r2SCAN predicts that Hf2B3C (Imm2) has a lowest optical-branch frequency at the BZ center (negative for an imaginary mode) of 114.8 cm-1.

rSCAN gives YPdGa2 (R-3m) (remark: doubtful: it includes the strain energy of another functional's geometry) a ΔHf of -0.8 eV atom⁻¹.

r²SCAN+SOC predicts that Tl2HSCl (P4mm) has a ΔHf of -0.6 eV atom⁻¹.

PBEsol predicts that KYSe2 (R3m) has a lowest optical-branch frequency at the BZ center (negative for an imaginary mode) of 91.48 cm-1, an average ε∞ of 5.645, a Tr(κL)/3 at 300 K of 3.868 W m-1 K-1, a 300 K lattice thermal conductivity (LTC) transverse to the c axis of 5.002 W m-1 K-1, a lattice thermal conductivity parallel to c (300 K) of 1.599 W m-1 K-1 and a direction-averaged lattice contribution to the thermal conductivity at 300 K with every element isotopically pure of 3.940 W m-1 K-1.

PBEsol gives Rh7Al (Fm-3m) a volume per atom of 13 Å3/atom.

MS2 gives NaBiZr2O6 (Imm2) a theoretical E_gap of 3.1 eV.

PBEsol gives ordered Cs1.5Rb0.5SbF5 (Amm2) a static dielectric constant of 8.

HSE06 predicts that BaAuZn2Ga (Imm2) has a theoretical E_gap of 0.0 eV.

r2SCAN predicts that ordered Mg0.5Cd0.5S0.25Se0.75 (P3m1) has a theoretical smallest direct gap of 1.815 eV.

PBEsol gives Y3InN (Pm-3m) a lowest optical-branch frequency at the BZ center (negative for an imaginary mode) of 114.0 cm-1, an e-ph coupling constant of 0.197 and an electron mean free path λ (300 K) of 10.70 nm.

SevenNet-0 (machine-learned potential) predicts that ScAu5 (F-43m) has a volume per atom of 19 Å3/atom.

PBEsol gives Mg2Hg2Se3S (Pm) a volume per atom of 27 Å3/atom.

SevenNet-0 (machine-learned potential) gives ScZn4Al (F-43m) a volume per atom of 16 Å3/atom.

PBEsol predicts that LuIn2AuO6 (P-1) has a ΔHf of -1.7 eV atom⁻¹.

PBEsol predicts that ScLiGa2 (R-3m) (remark: without LO-TO splitting) has a highest-frequency Γ mode without LO–TO splitting of 471 cm-1.

r2SCAN gives CsZn4BiAs2 (P4/mmm) (at p = 2 GPa) a (V − V0)/V0 of -5.189 %.

PBEsol gives BiAlPAs (R3m) a volume per atom of 27 Å3/atom.

r2SCAN predicts that NbNiSn (P63/mmc) has a ΔHf of -0.2 eV atom⁻¹.

r2SCAN predicts that InPO4 (Cmmm) (+1.8% shear strain between [010] and [100]) (remark: doubtful: two programs disagree under PBEsol) has a lowest optical-branch frequency at the BZ center (negative for an imaginary mode) of -138.6 cm-1.

PBEsol predicts that Al2B2NAs3 (Cm) (remark: without LO-TO splitting) has a highest-frequency Γ mode without LO–TO splitting of 1017 cm-1.

PBEsol gives SrCu2SiS3Se (P1) a static dielectric constant of 13.

WC predicts that CuTiSn (P63mc) has a density of states within about 0.2 eV of the Fermi energy of 0.573 states/eV per atom.

HSE06 predicts that ordered Sc0.625Al0.375N (Pmmm) has a theoretical smallest direct gap of 1.512 eV.

r2SCAN gives SrLaCu2P2 (P-3m1) a density of 5.649 g/cm3, a mean nearest-neighbour (NN) spacing of 2.612 Å, a cell length a of 4.056 Å, a c of 8.572 Å and a Cu-site bond length averaged over the 3 nearest neighbours of 2.343 Å.